{"compound": "SnSSe monolayer (Se-Sn-S from the bottom) on SnSe₂, the upper layer displaced by 1/6 of the long diagonal of the cell relative to AbC CbA stacking", "system": "sites lettered from the bottom, anions in capitals, strained to a common lattice, AbC AcB is at 1/3", "method": "r2SCAN+rVV10", "remark": "not checked against measurements", "ΔE vs. AbC AcB stacking [meV per unit cell]": 55.07, "spacing of the atomic planes bounding the van der Waals gap [Å]": 3.587, "potential step (top vacuum minus bottom vacuum) [mV]": -294.5}
{"compound": "α-cristobalite SiO₂(101) at a coverage of 4.9 NH₂ nm⁻²", "system": "band of the Hf-N stretch of N bonded to two C and Hf (mixed with the rock of CH3 bonded to C; rock of CH3 bonded to N; the higher in wavenumber of 2 such; 2 modes per cell) at the reacting site after the step N-H* + Hf(NEtMe)4 → N-Hf(NEtMe)3* + HNEtMe, 1.6 nm² cell", "method": "DFT-PBEsol", "remark": "not checked against measurements; one of several forms of this termination; the product may have lower forms; rough, from few k-points", "infrared intensity per cell, sum of the two in-plane polarizations [km/mol]": 140}
{"compound": "a-InGaZnO (In:Ga:Zn = 1:2:1)", "system": "Ga atom (bonded to 4 O; 3.79 Å from the defect) at an O vacancy with one H 2.4 Å away (charge -1; as H on metal; the missing O was bonded to 3 Ga; the metals nearest to the vacant site are Ga at 1.4 Å, Zn at 2.0 Å, Ga at 2.3 Å, Zn at 3.0 Å and Ga at 3.2 Å)", "method": "DFT-r2SCAN", "remark": "not checked against measurements; a learned potential made the glass; metals trap two of the electrons, and in HSE06 such forms are almost never as stable as charge +1; without the cell's charged background, about 0.2 eV higher per unit of positive charge; with the core hole its sign may differ", "Ga 1s BE shift (initial state only) vs. mean Ga BE of the defect-free film [eV]": -0.04, "initial-state gallium 1s core-electron binding energy minus that of the same atom without the defect [eV]": 0.11}
{"compound": "bare Mo(110)", "system": "N atom (bonded to 2 C and Hf, and to Mo of the surface) of intact adsorbed HfCp(NMe2)3, coverage 0.89 per nm²", "method": "PBEsol ΔSCF on r2SCAN+rVV10 geometries", "remark": "not checked against measurements; partly dissociated, with a bond stretched by over 18%", "core-level N 1s binding-energy shift (relative to N bonded to 2 C and Hf in gaseous HfCp(NMe2)3, a mean over 3 such atoms, after adding the adsorbate-free surface's work function) [eV]": 0.31}